Calculated properties

r²SCAN with HSE06 band edges gives diamond(110) with a ScGa2 overlayer (remark: this method failed its lab check) an n-type Schottky barrier of 4.04 eV and a p-type Schottky barrier of 1.26 eV. r²SCAN+rVV10 gives the PrCd(100) (Pm-3m)/HfO2(001) (P42/nmc) interface (remark: this method failed a lab check: work of separation) a work of separation of 1.67 J m⁻². r²SCAN+rVV10 with HSE06 band edges predicts that P-3m1 CaMg2Sb2(0001) on Pnma Sb2Se3(100) has a ΔEv (film relative to the substrate) of 1.20 eV and a ΔEc (film relative to the substrate) of 1.04 eV. r²SCAN+rVV10 predicts that the HfW2(100) (Fd-3m)/Sb2S3(100) (Pnma) interface (remark: this method failed a lab check: work of separation) has a work of separation of 3.66 J m⁻². r²SCAN+rVV10 predicts that P42/mnm TaO2(100) on Pnnm RuAs2(010) (remark: this method failed a lab check: work of separation) has a work of separation of 0.60 J m⁻². r²SCAN+rVV10 predicts that the Pd2B(010) (Pnnm)/Ti2AlN(0001) (P63/mmc) interface has a work of separation of 4.19 J m⁻², a shortest nearest-neighbour distance across the interface of 2.36 Å and a contact potential difference Φ(film) − Φ(substrate) of -0.21 eV. r²SCAN+rVV10 predicts that the ZrO2(110) (polar orthorhombic hafnia type)/Ir(111) interface has an interface distance d_int of 2.08 Å. r²SCAN+rVV10 gives the CaMgC2O6(21-34) (R-3)/GeO2(110) (P42/mnm) interface a work of separation of 1.20 J m⁻², a shortest nearest-neighbour distance across the interface of 1.89 Å and a dipole-induced potential shift at the interface of -1.77 eV. a dielectric-dependent hybrid with spin–orbit coupling predicts that the junction between Ba0.5Sr0.5Hf0.25Ti0.75O3 and KNbO3 grown on SrTiO3(001) has a ΔEv (first layer relative to the second layer) of 0.123 eV, a calculated Eg(first layer) of 3.629 eV and a calculated Eg(second layer) of 2.983 eV. r²SCAN+rVV10 gives the orthorhombic perovskite-type LaScO3(001)/Ni(111) interface (remark: this method failed a lab check: a work of adhesion's change between two substrates) a work of separation of 1.65 J m⁻², a min(W_sep, 2γ_metal) of 1.65 J m⁻² and a contact angle θ of 109 °. r²SCAN+rVV10 with HSE06 band edges gives I-42d AgAlS2(101) on F-43m TaRuSb(110) a ΔEv (film relative to the substrate) of -1.62 eV and a ΔEc (film relative to the substrate) of 0.33 eV. r²SCAN+rVV10 predicts that Fd-3m LaNi2(111) on P63/mmc MoTe2(0001) has a shortest nearest-neighbour distance across the interface of 3.24 Å and a dipole-induced potential shift at the interface of -1.75 eV.